Calculated properties

Pb3MgS2Se2 (#8); LDA; ΔHf -0.83 eV per atom
NbTi3C4 (#215), ε_[110] = -2%, uniaxial; GFN1-xTB (tight binding); average volume per atom 11.9 Å3/atom
MoBaS4 (#88); TPSS; electron band mass 1.21 m0
FeCoAs2 (Pmn21), -2.4% biaxial strain in the (001) plane; PBEsol (remark: doubtful); mean density of states in a window of roughly ±0.2 eV centred on EF 0.335 states/eV per atom; E_strained − E_unstrained 17.11 meV per atom